With LAK on r2SCAN geometries, we obtain for an O atom (bonded to 2 In and 2 Zn at 1.94 to 2.36 Å) in low-density a-InGaZnO4 (ρ = 5.53 g/cm³) (sample 8, generated by quenching, no defect introduced) (remark: such values missed their lab check; a learned potential made the glass) a ¹⁷O quadrupole coupling C_Q (eQV_zz/h) of 1.10 MHz.